{"compound": "Zr₆As₂O", "space_group": "#12", "method": "DFT-r2SCAN", "plasma frequency [eV]": 2.74, "square root of the mean-square Fermi velocity [×10⁵ m/s]": 3.17, "interconnect figure of merit ρλ [×10⁻¹⁶ Ω m²]": 22.4, "lowest Drude plasma frequency [eV]": 1.96, "maximum plasma frequency [eV]": 3.07, "ρ × λ (best axis) [×10⁻¹⁶ Ω m²]": 18.0}
{"compound": "Ta4CoAs", "space_group": "P4/mcc", "method": "DFT-r2SCAN", "plasma frequency [eV]": 2.02, "square root of the mean-square Fermi velocity [×10⁵ m/s]": 2.63, "interconnect figure of merit ρλ [×10⁻¹⁶ Ω m²]": 34.4, "lowest Drude plasma frequency [eV]": 1.85, "maximum plasma frequency [eV]": 2.31, "ρ × λ (best axis) [×10⁻¹⁶ Ω m²]": 28.8}
{"compound": "Mg₅PdAu₂Sn₂", "space_group": "#127", "method": "DFT-r2SCAN", "plasma frequency [eV]": 5.43, "square root of the mean-square Fermi velocity [×10⁵ m/s]": 8.71, "interconnect figure of merit ρλ [×10⁻¹⁶ Ω m²]": 15.8, "lowest Drude plasma frequency [eV]": 4.93, "maximum plasma frequency [eV]": 6.31, "ρ × λ (best axis) [×10⁻¹⁶ Ω m²]": 11.8}
{"compound": "NiRh₃Al₄", "space_group": "#123", "method": "DFT-r2SCAN", "plasma frequency [eV]": 4.84, "square root of the mean-square Fermi velocity [×10⁵ m/s]": 5.58, "interconnect figure of merit ρλ [×10⁻¹⁶ Ω m²]": 14.6, "lowest Drude plasma frequency [eV]": 4.11, "maximum plasma frequency [eV]": 5.17, "ρ × λ (best axis) [×10⁻¹⁶ Ω m²]": 13.4}
{"compound": "Zr₂Fe₃Al", "space_group": "#166", "method": "DFT-r2SCAN", "plasma frequency [eV]": 2.70, "square root of the mean-square Fermi velocity [×10⁵ m/s]": 2.32, "interconnect figure of merit ρλ [×10⁻¹⁶ Ω m²]": 17.0, "lowest Drude plasma frequency [eV]": 2.64, "maximum plasma frequency [eV]": 2.73, "ρ × λ (best axis) [×10⁻¹⁶ Ω m²]": 16.2}
{"compound": "SrCa₂YPt", "space_group": "#123", "method": "DFT-r2SCAN", "plasma frequency [eV]": 2.58, "square root of the mean-square Fermi velocity [×10⁵ m/s]": 4.06, "interconnect figure of merit ρλ [×10⁻¹⁶ Ω m²]": 32.1, "lowest Drude plasma frequency [eV]": 2.32, "maximum plasma frequency [eV]": 3.03, "ρ × λ (best axis) [×10⁻¹⁶ Ω m²]": 22.4}
{"compound": "Y2PtSn4", "space_group": "Amm2", "method": "DFT-r2SCAN", "plasma frequency [eV]": 3.70, "square root of the mean-square Fermi velocity [×10⁵ m/s]": 6.75, "interconnect figure of merit ρλ [×10⁻¹⁶ Ω m²]": 26.0, "lowest Drude plasma frequency [eV]": 2.47, "maximum plasma frequency [eV]": 4.20, "ρ × λ (best axis) [×10⁻¹⁶ Ω m²]": 20.4}
{"compound": "Sr₅ZnIn₂", "space_group": "#55", "method": "DFT-r2SCAN", "plasma frequency [eV]": 1.03, "square root of the mean-square Fermi velocity [×10⁵ m/s]": 2.64, "interconnect figure of merit ρλ [×10⁻¹⁶ Ω m²]": 135, "lowest Drude plasma frequency [eV]": 0.80, "maximum plasma frequency [eV]": 1.17, "ρ × λ (best axis) [×10⁻¹⁶ Ω m²]": 113}